formula; system; functional; remark; a_iso(²⁷Al) [MHz]; axial part b of the aluminum-27 hyperfine interaction (A∥ = A_iso + 2b) [MHz]
AlN; point defect Pt_Al, charge -1, spin 1, about Cs symmetry, nucleus: Al with 4 N at 1.85 to 1.91 Å, 3.03 Å from the atom with the most spin; r²SCAN on HSE06 geometries; the isotropic part lacks core polarization; -4.48; 0.51